| Compound | Case | Method | Remark | Potential energy (relative to the slab at rest and the projectile far away) [eV] |
|---|---|---|---|---|
| amorphous Si3N4 with NH2 and NH (rearranged configuration) | one impact of a neutral 25 eV H atom, at normal incidence, lateral offsets 1.12 Å from N (4.2 Å down from the top) and 0.41 Å from Si (5.2 Å down from the top), surface at 0 K, at F_max on the projectile | r2SCAN+rVV10 on r2SCAN geometries | not checked against measurements; one trajectory, not a mean; a learned potential made the glass | 18.12 |
| fluorine-terminated silicon (100) in the 2×1 reconstruction (one F at each end of every dimer) | one impact of a neutral 25 eV Xe atom, normal incidence, impact parameter 1.31 Å to Si (2.5 Å below the top) and 0.63 Å to another Si (3.9 Å below the top), slab at 0 K, at the instant of peak force on the projectile | DFT (r2SCAN) | not checked against measurements; one trajectory, not a mean | 10.46 |
| amorphous SiO2 with 4.1 Si-CH3 per nm² | one impact of a neutral 25 eV H atom, incident along the normal, aimed at a point 0.1 Å from the highest Si atom, on a line that passes 1.28 Å from H 1.7 Å above the top and 1.40 Å from C 0.8 Å above the top, slab at 0 K, at the moment of the greatest force on the projectile | RPBE on r2SCAN geometries | not checked against measurements; the pseudopotentials make the closest collision's repulsion too low; one trajectory, not a mean; a learned potential made the glass | 23.65 |
| bare W(100) | one impact of a neutral 25 eV He atom, incident along the normal, on a line that passes 0.93 Å from W at the top and 1.44 Å from W 1.5 Å below the top, slab at 0 K, at the moment of the greatest force on the projectile | DFT (r2SCAN) | not checked against measurements; one trajectory, not a mean | 21.93 |
| amorphous Al2O3 with fluorine, reconstructed | one impact of a neutral 25 eV Ar atom, at the instant of maximum force on the projectile, normal incidence onto a 0 K slab, aimed 0.1 Å from the highest Al, flight line 0.84 Å from F (1.3 Å above the top) and 0.10 Å from Al (at the top) | PBEsol on r2SCAN geometries | not checked against measurements; one trajectory, not a mean; a learned potential made the glass | 6.30 |